Simulation summary

r²SCAN with HSE06 band edges gives HfO2 covered by crystalline ScZrN2, with 2 interfacial O atoms per nm² (remark: a learned potential made the glass; doubtful) a Schottky barrier Φ_p of 3.766 eV.
r²SCAN+rVV10 predicts that Pnma Ni2Si(001) on P42/mnm TiO2(100) has a closest atomic contact across the interface of 1.67 angstrom and a potential step due to the interface dipole of -0.48 eV.
r²SCAN+rVV10 gives the HfRu(111)/La2GeI2(0001) interface (remark: this method failed a lab check: work of separation) a separation work of 1.06 J/m^2.
r²SCAN+rVV10 predicts that P-3m1 La2O3(0001) on Fm-3m Pt(100) (remark: an idealized interface; this method failed its lab check) has a high-frequency (clamped-ion) inverse interface capacitance of 0.1 m²/F and an additional equivalent oxide thickness (EOT) with clamped ions of 0.0 angstrom.
r²SCAN+rVV10 predicts that the Ge(110)/SiB3(110) interface has a separation work of 2.42 J/m^2, a closest atomic contact across the interface of 2.03 angstrom and a potential step due to the interface dipole of 0.45 eV.
r²SCAN with HSE06 band edges predicts that Lu3Si5/Si(001), with Sr segregated at the interface (remark: this method failed its lab check) has a Schottky barrier Φ_n of 0.03 eV and a Schottky barrier Φ_p of 1.08 eV.
r²SCAN+rVV10 predicts that the epitaxial La2O3/Si(111) interface (remark: not checked against measurements) has an optical dielectric constant of the film along the surface normal of 4.30.
r2SCAN gives ScNiSi/6H-SiC(000-1) an interfacial energy of 1.79 J/m^2.